Within r2SCAN+rVV10, KTaSe3 [C2/m] (no spin) is found to have a density of 5.77 g/cm³ and a cohesive energy of the solid of 4.54 eV per atom.

LuSeF [P63/mmc] was studied in DD-r2SCANH with spin-orbit coupling, where its calculated band gap equals 3.20 eV.

A-type europium(III) oxide [P-3m1] was studied in r2SCAN+rVV10, where its density equals 8.26 g/cm³, its energy relative to competing phases equals 7 meV atom⁻¹ and its cohesive energy of the solid equals 5.87 eV per atom. When Eu2O3 (Ia-3) is measured, the density is 7.42 g/cm³ (approximate). When Eu2O3 (monoclinic, C2/m) is measured, the cohesive energy is 5.69 eV per atom (atomization enthalpy at 298 K, thermochemical cycle).

Within r²SCAN, NbCrNi2Sn2 [P63/mmc] is found to have a modulus of rigidity of 64 GPa and an elastic modulus of 166 GPa.

Within r²SCAN, Cu2ZnTiS4 [P222] is found to have a calculated minimum direct energy gap of 1.02 eV.

BiPS4 (bismuth thiophosphate) [P4/nbm] was studied in HSE06+D3, where its enthalpy of formation equals -0.25 eV per atom.

MgGe3O6 [R-3] was studied in r²SCAN, where its cell volume per atom equals 11.9 Å3/atom.

Within r²SCAN, CoSiP [Pmn21] is found to have an enthalpy of formation of -0.31 eV per atom.